DFT results

HSE predicts that Sc2S3 (R-3c) has a length of lattice vector a of 6.454 Å, a lattice constant c of 17.55 Å, a ρ of 2.928 g/cc, a mean nearest-neighbor separation of 2.555 Å and a shortest interatomic distance d_min of 2.555 Å. In the lab, Sc2S3 (Fddd) shows a density of 2.897 g/cm³ (pycnometry).
r²SCAN predicts that Sb substituting for Sn in Ti5Sn3 (P63/mcm) (1 in 12) has a length of lattice vector a of 8.041 Å, a lattice constant c of 5.424 Å, an average distance from the dopant site to its 11 nearest neighbors of 2.916 Å and a change in cell volume per atom of -0.066 %.
r²SCAN predicts that a Ti-for-Hf substitution (Ti_Hf) in C14 Mn₂Hf (P6₃/mmc, #194) (site fraction 1/12) (remark: doubtful) has a length of lattice vector a of 5.106 Å, a lattice constant c of 8.282 Å, an average distance from the dopant site to its 16 nearest neighbors of 3.007 Å and a change in cell volume per atom of 9.481 %.
GGA-PBEsol predicts that a Mn-for-Fe substitution (Mn_Fe) (next to 4 Fe and 4 Si) in cubic Fe₃Si (Fm3̄m, #225) (8.33% Mn doping) (remark: doubtful) has a length of lattice vector a of 5.522 Å, an average distance from the dopant site to its 8 nearest neighbors of 2.401 Å and a change in cell volume per atom of -0.396 %.
r²SCAN predicts that a Ni-for-Cu substitution (Ni_Cu) (next to 3 Ag and 9 Cu) in trigonal Cu₃AgCo₂ (P3m1, #156) (8.33% Ni doping) has a length of lattice vector a of 2.593 Å, a lattice constant c of 12.64 Å, an average distance from the dopant site to its 12 nearest neighbors of 2.609 Å and a change in cell volume per atom of -0.344 %.
r²SCAN predicts that Pd substituting for Ir in MgMoIr2 (P4/mmm) (1 in 16) has a length of lattice vector a of 2.857 Å, a lattice constant c of 7.307 Å, an average distance from the dopant site to its 12 nearest neighbors of 2.786 Å and a change in cell volume per atom of 0.179 %.
GGA-PBEsol gives Y substituting for La (12-fold site) in La4O (R-3m) (1 in 28) a length of lattice vector a of 7.199 Å, a lattice constant c of 8.846 Å, an average distance from the dopant site to its 12 nearest neighbors of 3.605 Å and a change in cell volume per atom of -0.047 %.
GGA-PBEsol gives Al2SnWO8 (Cm) a length of lattice vector a of 12.21 Å, a lattice parameter b of 3.785 Å and a lattice constant c of 6.472 Å.
r²SCAN predicts that Ge substituting for Al (site 3 of 3) in SrAl12 (C2/m) (1 in 24) has a length of lattice vector a of 10.78 Å, a lattice parameter b of 9.370 Å, a lattice constant c of 5.377 Å, an average distance from the dopant site to its 10 nearest neighbors of 2.898 Å and a change in cell volume per atom of 0.260 %.
GGA-PBEsol predicts that a Te-for-S substitution (Te_S) (site 4 of 6) in a sheet of Sb₃AsS₆ (site fraction 1/18) has a length of lattice vector a of 3.782 Å, a lattice parameter b of 9.993 Å, a z_max − z_min of the atomic positions of 5.399 Å, a mean dopant–nearest-neighbour distance of 2.824 Å and a change in the in-plane area per atom of 1.524 %.
r2SCAN+D3(BJ) gives a Bi-for-Te substitution (Bi_Te) (site 2 of 2) in rhombohedral TaTe₂H (R3m, #160) (site fraction 1/32) a length of lattice vector a of 3.584 Å, an average distance from the dopant site to its 6 nearest neighbors of 2.962 Å and a change in cell volume per atom of 0.262 %.
r²SCAN predicts that a Nb-for-Sc substitution (Nb_Sc) (site 2 of 2) in tetragonal Ga₁₂ZrSc₃ (P4/mmm, #123) (site fraction 1/6) has a length of lattice vector a of 4.060 Å, a lattice constant c of 16.29 Å, an average distance from the dopant site to its 12 nearest neighbors of 2.855 Å and a change in cell volume per atom of -0.834 %.
r²SCAN predicts that a Na-for-Sr substitution (Na_Sr) in tetragonal HfSrO₃ (site fraction 1/6) has a length of lattice vector a of 5.743 Å, a lattice constant c of 8.286 Å and a change in cell volume per atom of -0.096 %.
r²SCAN gives Ge substituting for Zn in ilmenite-type ZnTiO3 (R-3) (1 in 8) a length of lattice vector a of 5.092 Å, a lattice constant c of 13.98 Å, an average distance from the dopant site to its 6 nearest neighbors of 2.209 Å and a change in cell volume per atom of 1.636 %.
r²SCAN predicts that cubic ReTe₂ (Pa3̄, #205) has a length of lattice vector a of 6.527 Å, a ρ of 10.54 g/cc, a mean nearest-neighbor separation of 2.691 Å and a shortest interatomic distance d_min of 2.691 Å. In experiments on ReTe2 (orthorhombic, Pbca), the density is 9.712 g/cm³ (calculated from lattice constants).
HSE gives a P-for-O substitution (P_O) (next to 1 Ti and 3 Zn) in ordered inverse spinel TiZn₂O₄ (site fraction 1/16) a length of lattice vector a of 6.133 Å, a lattice constant c of 8.452 Å, an average distance from the dopant site to its 4 nearest neighbors of 2.341 Å and a change in cell volume per atom of 4.910 %.
r²SCAN gives monoclinic Al₄Ga₂P₃As₃ (Pm, #6) a length of lattice vector a of 6.817 Å, a lattice parameter b of 3.938 Å and a lattice constant c of 9.648 Å.
r²SCAN predicts that monoclinic InPt₅ (C2/m, #12) has a length of lattice vector a of 4.886 Å, a lattice parameter b of 8.537 Å and a lattice constant c of 4.854 Å.
GGA-PBEsol gives In2HgTe2 (P-1) a length of lattice vector a of 4.256 Å, a lattice parameter b of 6.099 Å and a lattice constant c of 11.51 Å.
r²SCAN predicts that V4W3Cr (P4/mmm) has a length of lattice vector a of 3.031 Å and a lattice constant c of 12.11 Å.
r²SCAN predicts that a Mn-for-Ni substitution (Mn_Ni) in hexagonal Zn₃Ni₂Sr (P6/mmm, #191) (site fraction 1/12) has a length of lattice vector a of 5.433 Å, a lattice constant c of 3.889 Å, an average distance from the dopant site to its 6 nearest neighbors of 2.589 Å and a change in cell volume per atom of 1.218 %.
r²SCAN predicts that SnZnSe2 (Pmmn) has a length of lattice vector a of 4.206 Å, a lattice parameter b of 4.207 Å and a lattice constant c of 12.32 Å.
r²SCAN gives monoclinic BiInSc₄O (P2₁/m, #11) a length of lattice vector a of 6.080 Å, a lattice parameter b of 6.083 Å and a lattice constant c of 8.380 Å.
r²SCAN predicts that Ni substituting for Pt in RhPtAg (P4/nmm) (12.5% Ni) has a length of lattice vector a of 2.748 Å, a lattice constant c of 12.04 Å, an average distance from the dopant site to its 12 nearest neighbors of 2.761 Å and a change in cell volume per atom of -1.093 %.